Simulation summary

crystal	system	method	remark	result
N_O substitutional defect near the amorphous SiO2–amorphous InGaZnO4 interface, model 2	depth in a-InGaZnO4 = 3.5 Å, relative to interface 2	HISS	one site in one model; a metastable level in HSE06; includes a wider rearrangement of the stack; an unsure charge correction; its depth differs with its charge; the same calculation in HSE06 missed its lab check	transition level above valence band of amorphous InGaZnO4 (+5/+4) 1.59 eV; transition level above valence band of amorphous InGaZnO4 (+4/+3) 1.14 eV
substitutional silicon (Si_Hf) with additional hydrogen near the a-HfO2/a-InGaZnO4 heterointerface	depth in a-HfO2 = 2.6 Å, relative to interface 1	TASK	one site in one model; includes a wider rearrangement of the stack; involves a charge at which the stack's own anions bond to each other; its depth differs with its charge; the same calculation in HSE06 missed its lab check	transition level above valence band of amorphous InGaZnO4 (+3/+1) 0.25 eV